Computed values

DFT-PBEsol predicts that Al2 Cu1 Ni1 (space group P4/mmm) has a N(E) within ~0.2 eV of EF of 0.235 states/eV per atom and an average Fermi velocity of 8.980 10⁵ m/s. BEEF-vdW gives the Ba1 Ga1 Zn3(100) surface (space group I4mm) (t_film = 6.7 Å) (remark: doubtful) a N(E) within ~0.2 eV of EF of 0.677 states/eV per atom. HSEsol gives Pt2 Ta1 (space group I4/mmm) a N(E) within ~0.2 eV of EF of 0.304 states/eV per atom and an average Fermi velocity of 6.451 10⁵ m/s. DFT-r2SCAN gives the Ag1 Cu1 Zn2(100) surface (space group I-4m2) (t_film = 5.6 Å) a N(E) within ~0.2 eV of EF of 0.286 states/eV per atom. DFT-HSE06 predicts that the (010) surface of Ta11W (space group Cmmm) (6.9 Å film) has a N(E) within ~0.2 eV of EF of 0.994 states/eV per atom. SOGGA gives a (110) film of Sr3MgIn2 (about 9 Å thick, with Al for the outermost In) (remark: doubtful) a N(E) within ~0.2 eV of EF of 0.947 states/eV per atom. MS-PBEl predicts that the Cu2 In1 Mg1(110) surface (space group Fm-3m) (t_film = 11.1 Å) has a N(E) within ~0.2 eV of EF of 0.291 states/eV per atom. DFT-r2SCAN gives the Au1 Co2 Hf2(101) surface (space group P4/mbm) (t_film = 10.2 Å) a N(E) within ~0.2 eV of EF of 0.756 states/eV per atom. optB88-vdW predicts that C1 Cr1 N2 Ti2 (space group Immm) has a N(E) within ~0.2 eV of EF of 0.347 states/eV per atom, a degree of spin polarisation around EF of 0.64 % and a largest on-site spin moment of 2.073 Bohr magnetons. DFT (LDA) predicts that In3 Zr1 (space group I4/mmm) has a N(E) within ~0.2 eV of EF of 0.363 states/eV per atom and an average Fermi velocity of 6.282 10⁵ m/s. DFT-r2SCAN gives the (110) surface of ScPtPdIn (space group F-43m) (4.6 Å film) (remark: doubtful) a N(E) within ~0.2 eV of EF of 0.538 states/eV per atom. DFT-r2SCAN predicts that a (101) surface slab of La1 Ru2 Sb2 (thickness ≈ 8 Å, indices referred to the ordered cell, As substituted for the outermost Sb) has a N(E) within ~0.2 eV of EF of 0.461 states/eV per atom, a degree of spin polarisation around EF of -12.13 % and a largest on-site spin moment of 0.638 Bohr magnetons.